## wurtzite AlN in P63mc, C on N's site next to Mg on Al's site, charge 0, spin 1, about Cs symmetry, nucleus: Mg with 3 N at 1.99 Å and 1 C at 2.24 Å, part of the defect, 2.24 Å from the atom with the most spin
r2SCAN on HSE06 geometries results
remark: the ground state is unsure; the isotropic part lacks core polarization
isotropic ²⁵Mg hyperfine coupling a: -0.10 MHz
axial ²⁵Mg hyperfine coupling b (A∥ = a + 2b): -1.53 MHz

## amorphous In-Ga-Zn oxide (In:Ga:Zn = 4:1:1), In atom (bonded to 5 O; 3.03 Å from the defect) at interstitial H (charge +1; as a hydroxyl; nearest metals In at 2.6 Å, In at 2.7 Å, In at 2.7 Å, In at 3.0 Å and In at 3.1 Å)
LAK on r2SCAN geometries results
remark: such values missed their lab check, which had only other elements; a learned potential made the glass
quadrupole coupling C_Q of ¹¹⁵In: 225 MHz

## acetic acid adsorbed on bare 4H-SiC(11-20), coverage 0.93 per nm², reacted: split into C2H3O2 (on C and Si) and H (on C), 1 O-H bond opened
r2SCAN+rVV10 results
remark: this method missed its lab check; other products may be lower
reactive adsorption energy from the gas (negative if exothermic): -5.38 eV

## zircon-type HfSiO₄, yttrium–boron complex (YHf–BSi), charge 0, atom: Y with 8 O at 2.18 to 2.64 Å, part of the defect
DFT-r2SCAN results
Bader charge of Y (ground state): 2.29 e

## (101)-oriented α-cristobalite SiO₂ with 4.9 single surface silanol groups per square nanometer, etch step (*O)SiF(CH3)2 + HF(g) + NH3(g) → *OH + NH3(g) + SiF2(CH3)2(g) (HF breaking the last Si-O back bond, with NH3 as the proton's relay), lateral cell size: 1.63 nm²
transition-state theory on r2SCAN+rVV10 results
remark: this method missed its lab check on barriers; a barrierless path may exist; a higher saddle may lie on the way; a proton is already shared or passed in the adsorbed state; the products lie above the transition state
log10 of the rate constant of crossing the barrier in s⁻¹ (from the adsorbed state, 25 °C): -2.5
log10 of the rate constant of crossing the barrier in s⁻¹ (from the adsorbed state, 250 °C): 4.2
log10 of the rate constant of crossing the barrier in s⁻¹ (from the adsorbed state, 600 °C): 7.7

## O/Cl:Ge(100)-(2×1) (one Cl on every dimer atom, 3.1 O nm⁻²), removal of one surface atom as GeO(g), in-plane supercell area: 1.28 nm2
rev-vdW-DF2//r2SCAN+rVV10 results
remark: not checked against measurements; a rebuilt layer, which a real surface needn't reach; an upper bound
removal energy (at the easiest site found, with any ligands taken from the surface): 2.55 eV

## polar orthorhombic ZrO₂ (space group Pca2₁), (101) thin film, -2% biaxial misfit strain, collective polarization reversal passing through the tetragonal structure
HSE06 on r2SCAN+rVV10 geometries results
remark: not checked against measurements
switching barrier: 37.5 meV per formula unit

## luzonite Ga₀.₇₅Al₀.₂₅As, hydrogen-on-arsenic substitution (HAs), ordered alloy
DFT-HSE06 results
remark: a further charge may be stable
highest stable charge: 2 e
lowest stable charge: -2 e

## Nb on 1L 1T-ZrS₂ (one adsorbed atom)
r2SCAN+rVV10 results
remark: may depend on the cell and k-mesh
distance to the nearest S atom (at the easiest hop's saddle): 2.34 Å
height above the clean surface's outermost atom (at the easiest hop's saddle): 0.88 Å
Bader charge (at the easiest hop's saddle): 1.14 e
magnitude of its Hirshfeld spin moment (at the easiest hop's saddle): 1.44 μB

## Nb(110) with one Nb atom 2.2 Å below the surface replaced by Sc
rev-vdW-DF2 results
height of Sc above the clean surface's top atoms: -2.22 Å
displacement of Sc from the lattice site: 0.02 Å
distance from Sc to the nearest Nb: 2.88 Å
Bader charge of Sc: 1.14 e
largest displacement of a host atom: 0.13 Å

## interstitial F in amorphous Ga-Zn oxide (Ga:Zn = 2:1), at a site where it rests at charge -1 as a fluoride ion, with F bonded to Zn at 1.87 Å, Zn at 2.02 Å, Fermi level at the conduction band minimum, against ½F2
DD-PBE0 results
remark: a learned potential made the glass; not checked against measurements; one site in one model; includes a lasting rearrangement of the glass
formation energy (charge -1): -5.18 eV

## bilayer of GaSe-type In2SSe (S-In-In-Se from the bottom) on InSe in AbbA CbbC stacking, site letters run upward, cations lowercase and anions uppercase, layers constrained to equal in-plane lattice constants
HSE06 on r2SCAN+rVV10 geometries results
remark: not checked against measurements
valence band maximum relative to the vacuum above (at 0.15 of the way from Γ to K): -6.139 eV
share of the valence band maximum on layer 1 from the bottom: 60 %
share of the valence band maximum on layer 2 from the bottom: 40 %
conduction band minimum relative to the vacuum above (at Γ): -4.252 eV
share of the conduction band minimum on layer 1 from the bottom: 23 %
share of the conduction band minimum on layer 2 from the bottom: 77 %

## hydrogen-covered germanium (111) surface, neutral Bi atom on Ge's site, 1.25 nm² simulation cell
r2SCAN+rVV10 results
remark: this method missed its lab check
segregation energy from the eighth atomic layer to the top atomic layer (negative if favourable): -0.05 eV
segregation energy from the eighth atomic layer to the second atomic layer (negative if favourable): 0.07 eV
segregation energy from the eighth atomic layer to the third atomic layer (negative if favourable): 0.00 eV
segregation energy from the eighth atomic layer to the fourth atomic layer (negative if favourable): 0.02 eV
segregation energy from the eighth atomic layer to the top atomic layer, with that site's H gone to the gas as ½ H2 (negative if favourable): -1.59 eV

## HfO2 in Pca21, (010) surface, polar orthorhombic structure, axes b < c < a, 20.1 Å slab, relaxed in the 1×1 cell, cut between atomic planes 0.71 Å apart, with O outermost on both sides, for the O atom 2.41 Å below the outermost atom
DFT-r2SCAN results
outward displacement from the bulk site: -0.13 Å
lateral displacement from the bulk site: 0.10 Å
Bader charge: -1.31 e
shortest O-Hf distance: 2.073 Å

## amorphous InGaZnO₄ with a low mass density of 4.75 g cm⁻³, Zn atom (bonded to 4 O; 3.51 Å from the defect) at an O vacancy holding two H (charge 0; as two H on metals; the missing O was bonded to 1 In and 3 Zn; nearest metals Zn at 1.8 Å, In at 1.9 Å, Zn at 2.0 Å, Zn at 3.2 Å and Zn at 3.2 Å)
HSE06 on r2SCAN geometries results
remark: such values missed their lab check; a learned potential made the glass; includes a lasting rearrangement of the glass; the sign means little, as η is near 1
quadrupole coupling C_Q of ⁶⁷Zn: -26.0 MHz

## CH₃CH₂I* → C₂H₅* + I* on Rh(111) precovered with 1.3 hfac nm⁻², 1.57 nm² cell, hfac: hexafluoroacetylacetonate
harmonic transition-state theory on optB88-vdW//rev-vdW-DF2 results
remark: the same calculation in rev-vdW-DF2 missed its lab check on clean surfaces' barriers; further bonds break past the saddle
log10 of the forward rate constant in s⁻¹ (200 °C): 10.5
log10 of the forward rate constant in s⁻¹ (300 °C): 10.9
log10 of the forward rate constant in s⁻¹ (400 °C): 11.2
log10 of the backward rate constant in s⁻¹ (300 °C, per site at unit coverages): 0.3